DFT results

Experiment gives WN (phase not stated) a formation enthalpy of -24 kJ/mol. Calculations on WN (space group P63/mmc) with PBEsol yield a formation energy of -0.42 eV per atom.
Calculations on the AgCuAl2(110) surface (space group Pmmm, orthorhombic) (4.1 Å film) with LDA (remark: doubtful) yield a density of states within about 0.2 eV of the Fermi level of 0.407 states/eV per atom.
Calculations on ordered LiTa0.5Nb0.5O3 (space group R3, rhombohedral) with LAK yield a computed band gap of 4.50 eV.
With PBEsol, we obtain for the IrCoGeSi(001) surface (space group P21, monoclinic) (4.7 Å film) a work function of 4.73 eV.
With PBEsol, we obtain for a Fe-on-Cr substitution (FeCr) in rutile chromium dioxide (space group P42/mnm, tetragonal) (25% Fe) a density of states within about 0.4 eV of the Fermi level of 0.589 states/eV per atom, a spin polarisation near the Fermi level of 3.71 %, a net spin moment of the cell of 6.459 μB and a largest spin moment on one atom of 1.888 μB.
Calculations on the (110) surface of orthorhombic Sr2Ge (space group Pnma) (8.8 Å film) with PBE yield a mean distance to the nearest neighbour of 3.123 Å, a distance between the film's outermost nuclei of 7.529 Å and a shortest distance between two atoms of 3.042 Å.
Calculations on a neutral Ag vacancy defect (VAg) (site 2 of 2) in ordered AgIn0.5Ga0.5S2 (space group I-4, tetragonal) (32-atom cell, from the pure elements) with PBE yield a formation energy of 1.09 eV.
Calculations on the KNaTe(001) surface (space group Pnma, orthorhombic) (9.2 Å film) with r2SCAN yield an ionization potential of 3.58 eV.
With r2SCAN, we obtain for the ordered Ge0.5Si0.5O2(100) surface (space group C2/m, monoclinic) (8.7 Å film) an electron affinity of 5.59 eV.
Calculations on the CoNiCu(010) surface (space group Imm2, orthorhombic) (7.2 Å film) with PBE yield a mean distance to the nearest neighbour of 2.445 Å, a distance between the film's outermost nuclei of 5.424 Å and a shortest distance between two atoms of 2.409 Å.
With PBE, we obtain for a neutral Sb vacancy defect (VSb) in cubic potassium antimonide (space group Fm-3m, cubic) (32-atom cell) a net spin moment of the cell of 0.979 μB and a largest spin moment on one atom of 0.075 μB.
With HSE06+D3(BJ), we obtain for Ge substituting for In in a sheet of InSe (1 in 24) (remark: doubtful) a net spin moment of the cell of 1 μB.
With PBEsol, we obtain for the FeCoB2(010) surface (space group Pmc21, orthorhombic) (7.8 Å film) a density of states within about 0.2 eV of the Fermi level of 0.764 states/eV per atom, a spin polarisation near the Fermi level of -39.37 % and a largest spin moment on one atom of 2.068 μB.
Calculations on a Ge-on-Co substitution (GeCo) in layered lithium cobalt oxide (1 in 7) with RPBE yield a net spin moment of the cell of 1 μB and a largest spin moment on one atom of 0.155 μB.
In the lab, TiO2 (anatase, I41/amd) shows an ionisation energy of 7.3 eV (valence band maximum relative to vacuum). Calculations on the baddeleyite titanium dioxide(100) surface (9.4 Å film) with PBEsol yield an ionization potential of 7.60 eV.
With PET-OMat-S (machine-learned potential), we obtain for In2AlGa5As8 (space group Cm) a volume of 25.2 Å³ per atom.
With PBE, we obtain for a (10-10) thin film of gallium nitride (about 8 Å thick, with Al for the outermost Ga) a computed band gap of 1.87 eV.
Calculations on a sheet of InGaSSe (space group R3m) (2 layers) with PBE+D3 yield a computed band gap of 1.14 eV.
Calculations on the chalcopyrite zinc germanium arsenide(110) surface (10.2 Å film) with r2SCAN (remark: doubtful: it includes the strain energy of another functional's geometry) yield a surface energy of 0.71 J/m².
With r2SCAN, we obtain for a neutral Cu interstitial in β-K2CO3 (space group C2/c) (36-atom cell) (remark: doubtful: the result may have an error that comes from the set-up or the analysis) a largest spin moment on one atom of 0.115 μB.
Calculations on ordered Sn0.125Ge0.125Si0.75O2 (space group C2, monoclinic) with SevenNet-0 (machine-learned potential) yield a bulk modulus of 14 GPa.
In experiments on bulk In0.5Ga0.5P (CuPt-ordered, R3m), the band gap is 1.85 eV (298 K, ordered alloy, smallest gap observed). Calculations on the CuPt-type In0.5Ga0.5P(11-20) surface (6.1 Å film) with PBE yield a computed band gap of 0.63 eV.
Calculations on InGaAlN3 (space group P21, monoclinic) with PBE yield a hole mass (harmonic mean over directions) of 0.488 m_e.
Calculations on Ba3SiO5 (space group I4/mcm) with LDA (remark: doubtful: it includes the strain energy of another functional's geometry) yield a formation energy of -3.23 eV per atom.